Computed values

Formula, Space group, System, Functional, Remark, Result
trigonal In2Ga2SSe3, No. 156, -1% (0001) biaxial strain, PBE+D3(BJ), -, reciprocal of the direction-averaged inverse hole effective mass 0.335 m₀; strain energy 1.665 meV atom⁻¹; mean in-plane stress (negative in compression) -0.955 GPa
cubic perovskite barium zirconium oxide, -, +0.75% strain applied along the [001] axis, mBJ, doubtful, reciprocal of the direction-averaged inverse hole effective mass 1.520 m₀
tetragonal KLaTiO4, No. 129, -, PBEsol, doubtful, reciprocal of the direction-averaged inverse hole effective mass 4.193 m₀
tetragonal Ti3Pt2NiGe3, No. 119, -, PBE, -, reciprocal of the direction-averaged inverse hole effective mass 0.741 m₀
BAl3P2As2, Pmm2, -, MS2, -, reciprocal of the direction-averaged inverse hole effective mass 0.332 m₀
monoclinic Ga3AsP2O12, No. 5, -, r²SCAN, doubtful, reciprocal of the direction-averaged inverse hole effective mass 3.551 m₀
monoclinic Cd5S3Se2, No. 8, -1.5% (001) biaxial strain, PBE, -, reciprocal of the direction-averaged inverse hole effective mass 0.232 m₀; strain energy 2.320 meV atom⁻¹; mean in-plane stress (negative in compression) -0.908 GPa
monoclinic In3GaP4, No. 8, -0.75% (001) biaxial strain, r²SCAN, -, reciprocal of the direction-averaged inverse hole effective mass 0.211 m₀
rhombohedral Y2Pd2BiSb, No. 160, lattice fixed to that of Y2Ni2BiSb, PBEsol, doubtful: the gap is so narrow that the bands may be inverted, reciprocal of the direction-averaged inverse hole effective mass 0.208 m₀
CdZnS2, P63mc, +1% biaxial strain in the (10-10) plane, GLLB-SC, -, reciprocal of the direction-averaged inverse hole effective mass 0.528 m₀
Pb3SnTi2O9, P4mm, -, PBE+U, -, reciprocal of the direction-averaged inverse hole effective mass 0.700 m₀
hexagonal KScSiO4, No. 173, -, WC, -, reciprocal of the direction-averaged inverse hole effective mass 2.671 m₀
orthorhombic dilithium sulfate (Li2SO4), No. 70, -, r²SCAN, doubtful, reciprocal of the direction-averaged inverse hole effective mass 4.564 m₀
gamma-TaNO, -, "biaxially strained by +1.6% in the (001) plane, cell otherwise fixed", PBEsol, doubtful, reciprocal of the direction-averaged inverse hole effective mass 1.198 m₀
rhombohedral Li2BiSbO6, No. 146, -, PBE, doubtful, reciprocal of the direction-averaged inverse hole effective mass 3.272 m₀
SnBiSbTe4, -, "sheet, +3% biaxial strain in its plane", PBE, -, reciprocal of the direction-averaged inverse hole effective mass 0.471 m₀; strain energy 12.13 meV atom⁻¹; mean normal membrane stress (tension positive) 2.549 N/m